First-principles data

Crystal; Space group; Case; Theory; Result; lab value
Al2SrGeO6; P4/mmm; at p = 2 GPa; GGA-PBEsol; "lattice parameter along the a axis 3.733 Å; unit-cell parameter c 7.389 Å; density 5.004 g/cc; average nearest-neighbor distance 2.000 Å"; -
GaBSb2; P-4m2; -; r²SCAN; frequency of the lowest Γ-point optical mode (negative values denote imaginary frequencies) 71.25 cm-1; -
NbSiC2; P3m1; -; PET-OMat-S (machine-learned potential); frequency of the lowest Γ-point optical mode (negative values denote imaginary frequencies) 138.3 cm-1; -
Ga3NO3; P63/m; (10-10) in-plane biaxial strain of +1.2%; GFN1-xTB (tight binding); volume 14.2 A^3/atom; -
PbCr2GeI2; -; atomically thin sheet; GGA-PBE; "average nearest-neighbor distance 2.789 Å; vertical distance between the top and bottom atoms 7.900 Å; lattice parameter along the a axis 4.108 Å; mean distance between the chromium site and the 6 closest atoms 2.838 Å"; -
AuAlNI; R3m; -; rev-vdW-DF2; volume 20.5 A^3/atom; -
2H-SiC; P63mc; +1.5% biaxial strain in the (0001) plane; r²SCAN; "lattice parameter along the a axis 3.121 Å; unit-cell parameter c 5.036 Å; density 3.134 g/cc; average nearest-neighbor distance 1.900 Å; distance from carbon to the closest atom in its first coordination shell 1.900 Å; longest C bond length in the first coordination shell 1.905 Å"; "unstrained SiC (2H wurtzite, P63mc): density = 3.2 g/cm³ (single crystal, X-ray density, X-ray diffraction); unstrained SiC (2H, P63mc): a = 3.08 Å (approximate value)"
AlCo2Nb; P4/mmm; -; SevenNet-0 (machine-learned potential); volume 13.1 A^3/atom; -